Computed values

Crystal & Symmetry & System & Method & Result \\
\hline
CsLi2TaS4 & Ama2 & gap: HSE06 & the Bethe-Salpeter equation (on r2SCAN's bands) & lowest singlet exciton binding energy from the Bethe–Salpeter equation 1.469 eV; first bright exciton energy above S1 213 meV; total oscillator strength f_tot of the first bright exciton 0.13 per nm³; first bright exciton's oscillator strength in its most strongly absorbed polarisation 0.4 per nm³; singlet–triplet energy gap ΔEST 179.0 meV \\
Rh2NbSn & I4/mmm & - & DFT (PBE) & density 10.55 g cm⁻³; energy above the convex hull of competing phases 42 meV atom⁻¹; cohesive energy (E_coh) 5.85 eV per atom; DOS at the Fermi level 0.88 per eV per atom \\